## CaAl$_{2}$SiO$_{6}$ (Cc), point defect Si$_\text{Al}$, 4a position (0.3, 0.4, 0.97), optimal growth conditions for forming this defect
r²SCAN with HSE06 band edges results
formation energy with Fermi level at valence band top (charge +1): -4.67 eV
formation energy with Fermi level at valence band top (charge -1): 6.74 eV

## RhGeTe$_{3}$ (R$\bar{3}$), point defect V$_\text{Te}$, growth conditions most conducive to defect formation
r²SCAN+rVV10 with HSE06 band edges results
formation energy with Fermi level at valence band top (charge 0): 1.97 eV
formation energy with Fermi level at valence band top (charge -1): 2.52 eV
formation energy with Fermi level at valence band top (charge -2): 3.61 eV

## Cu3VSe4 (P-43m), Br on Se's site, in the growth that favours it most
r²SCAN with HSE06 band edges results
formation energy with Fermi level at valence band top (charge +1): 0.39 eV
formation energy with Fermi level at valence band top (charge 0): 1.06 eV
formation energy with Fermi level at valence band top (charge -1): 2.35 eV

## wurtzite-stannite Cu2ZnGeS4 (Pmn21), interstitial H, in the growth that favours it most
r²SCAN with HSE06 band edges results
formation energy with Fermi level at valence band top (charge +1): 1.03 eV
formation energy with Fermi level at valence band top (charge 0): 2.47 eV
formation energy with Fermi level at valence band top (charge -1): 3.19 eV